Q: What does r2SCAN+rVV10 give for rhombohedral IrAl3 (R-3m)?
A: The density of states within about 0.2 eV of the Fermi energy is 0.371 states/eV per atom.

Q: What does MACE-MPA-0 (machine-learned potential) give for ScGaAlN3 (P3m1)?
A: The incompressibility is 160 GPa.

Q: What does MACE-MPA-0 (machine-learned potential) give for a neutral Al vacancy in Y2AlSi2 (C2/m) (35-atom cell, from the pure elements)?
A: The formation enthalpy is 1.70 eV.

Q: What does DFT-PBEsol give for the (100) face of orthorhombic In3N2As (Imm2) (thickness t = 3.7 Å)?
A: The average nearest-neighbor distance ⟨d_NN⟩ is 2.152 Å, the slab thickness between the outermost nuclei is 3.851 Å and the minimum nearest-neighbour distance is 2.063 Å.

Q: What does DFT-PBE give for a neutral Cd vacancy (site 2 of 2) in CdZn2S3 (R3) (24-atom cell)?
A: The average outward breathing displacement of the defect's nearest neighbours is -0.121 Å and the maximum host-atom displacement Δr_max is 0.134 Å.

Task: estimate the DFT (r2SCAN) result for a neutral vacancy on the silicon sublattice (site 2 of 5) in orthorhombic GeSi5 (Cmc2_1) (36-site supercell) (remark: doubtful: the moment doesn't fit the electron count, so bands are partly filled on this k-mesh).
Answer: computed highest occupied to lowest unoccupied eigenvalue gap 0.000 eV

Q: What does DFT (LDA) give for the (11-20) face of trigonal magnesium silicon nitride (MgSiN2) (P3m1) (thickness t = 10.8 Å)?
A: The ionization potential (IP) is 4.84 eV.

Task: estimate the PBE+D3(BJ) result for an ultrathin sheet of monoclinic NbWSe3S (Cm) (1L nanosheet).
Answer: density of states within about 0.2 eV of the Fermi energy 0.669 states/eV per atom